cubic ordered Mg0.75Cd0.25Te in P-43m, magnesium-site arsenic, alloy with ordered site occupancies, growth conditions best suited to forming the defect, μ_As − μ_As(elemental) = 0 eV, μ_Mg − μ_Mg(elemental) = -1.96 eV / r2SCAN+rVV10 with HSE06 band edges (remark: not checked against measurements) / formation energy with Fermi level at valence band top (charge +1): 0.10 eV / formation energy with Fermi level at valence band top (charge 0): 1.76 eV / formation energy with Fermi level at valence band top (charge -1): 3.87 eV / formation energy with Fermi level at valence band top (charge -2): 6.56 eV / formation energy with Fermi level in mid gap: 1.47 eV
Ga7AlAs8 in F-43m, Cu on Ga's site, an ordered alloy, on the 4a site with 4 As neighbours at a mean 2.46 Å, in the growth that favours it most, with chemical potentials relative to the elements of 0 eV for Cu and -0.9 eV for Ga / r2SCAN with HSE06 band edges (remark: not checked against measurements) / formation energy with Fermi level at valence band top (charge 0): 1.51 eV / formation energy with Fermi level at valence band top (charge -1): 1.65 eV / formation energy with Fermi level at valence band top (charge -2): 2.26 eV / formation energy with Fermi level in mid gap: 0.78 eV
cubic Dy2O3, dysprosium-site iron, Wyckoff position 8a, coordinated by 6 O at 2.28 Å on average, μ_Fe = 0 eV and μ_Dy = 0 eV referenced to the pure elements / r2SCAN with HSE06 band edges (remark: the defect may not keep this charge in a larger cell; the guest's 4f shell is frozen; not checked against measurements) / formation energy with Fermi level at valence band top (charge -3): 21.20 eV
cubic ordered Mg0.125Zn0.875Se in F-43m, zinc-site rhenium, ordered alloy, 4b site with 4 Se nearest neighbors at an average distance of 2.47 Å, Δμ_Re = 0 eV and Δμ_Zn = 0 eV relative to the elemental phases / r2SCAN with HSE06 band edges (remark: the defect may not keep this charge in a larger cell; an unsure finite-size correction; not checked against measurements) / formation energy with Fermi level at valence band top (charge +4): 2.91 eV
tetragonal PbTiO3 in P4mm, nitrogen interstitial, optimal growth conditions for doping, N at -1.03 eV on a chemical-potential scale where the pure element is 0 / r2SCAN with HSE06 band edges (remark: a lower state may be missing; not checked against measurements) / formation energy with Fermi level at valence band top (charge +5): 2.29 eV
B-Nb2O5 in C2/c, interstitial Co, in the growth that favours it most, with chemical potentials relative to the elements of 0 eV for Co / r2SCAN with HSE06 band edges (remark: a lower state may be missing; an unsure finite-size correction; not checked against measurements) / formation energy with Fermi level at valence band top (charge +7): -10.46 eV / formation energy with Fermi level at valence band top (charge +5): -9.75 eV
paratellurite (TeO2), oxygen-site selenium, growth conditions chosen to minimise the dopant's formation energy, chemical potentials of -0.02 eV (Se) and -1.58 eV (O) referenced to the elements / r2SCAN with HSE06 band edges (remark: not converged with the cell's size; not checked against measurements) / formation energy with Fermi level at valence band top (charge +4): -3.72 eV
ferroelectric orthorhombic ZrO2, cobalt interstitial, atoms exchanged with reservoirs of the pure elements / HSE06 (remark: a lower state may be missing; a hybrid suits this metal reservoir poorly; not checked against measurements) / formation energy with Fermi level at valence band top (charge -2): 13.29 eV / formation energy with Fermi level at valence band top (charge -3): 18.54 eV
orthorhombic Ta3N5 in Cmcm, tantalum-site platinum, Wyckoff position 8f, coordinated by 6 N at 2.09 Å on average, μ_Pt − μ_Pt(element) = -0.46 eV and μ_Ta − μ_Ta(element) = -1.68 eV / r2SCAN with HSE06 band edges (remark: not checked against measurements) / formation energy with Fermi level at valence band top (charge +3): 3.48 eV / formation energy with Fermi level at valence band top (charge +2): 4.89 eV / formation energy with Fermi level at valence band top (charge +1): 6.30 eV / formation energy with Fermi level at valence band top (charge 0): 6.64 eV / formation energy with Fermi level at valence band top (charge -1): 7.21 eV / formation energy with Fermi level at valence band top (charge -2): 9.64 eV
cubic ordered AlSb0.125As0.875 in F-43m, aluminum-site vanadium, ordered alloy, 16e site, 3 As + 1 Sb neighbours at a mean 2.49 Å, most favourable growth conditions, Δμ_V = -0.4 eV and Δμ_Al = -0.32 eV relative to the elements / r2SCAN with HSE06 band edges (remark: not checked against measurements) / formation energy with Fermi level at valence band top (charge +1): 1.10 eV / formation energy with Fermi level at valence band top (charge 0): 1.23 eV / formation energy with Fermi level at valence band top (charge -1): 2.89 eV / formation energy with Fermi level at valence band top (charge -2): 5.14 eV / formation energy with Fermi level in mid gap: 1.23 eV
rhombohedral Sb2Te3, antimony-site platinum, growth conditions chosen to minimise the dopant's formation energy, chemical potentials of -1.14 eV (Pt) and -0.23 eV (Sb) referenced to the elements / r2SCAN+rVV10 with HSE06 band edges (remark: an unsure finite-size correction; a lower state may be missing; not checked against measurements) / formation energy with Fermi level at valence band top (charge 0): 1.26 eV / formation energy with Fermi level at valence band top (charge -1): 1.43 eV / formation energy with Fermi level in mid gap: 1.21 eV
cubic ordered In0.25Al0.75P in P-43m, phosphorus-site antimony, alloy with ordered site occupancies, growth conditions best suited to forming the defect, μ_Sb − μ_Sb(elemental) = 0 eV, μ_P − μ_P(elemental) = -0.26 eV / r2SCAN with HSE06 band edges (remark: not checked against measurements) / formation energy with Fermi level at valence band top (charge +1): 0.81 eV / formation energy with Fermi level at valence band top (charge 0): 1.01 eV / formation energy with Fermi level in mid gap: 1.01 eV